Calculations on substitutional I on the Se site (ISe) (site 4 of 4) in Pb5Sn2Se7 (C2/m) (1 out of 14) with r²SCAN+rVV10+SOC (remark: doubtful: it includes the strain energy of another functional's geometry) yield a substitution energy E_sub of 0.26 eV.
With PET-OMat-S (machine-learned potential), we obtain for PtGeTe (P213) a volume per atom of 21.2 Å³/atom.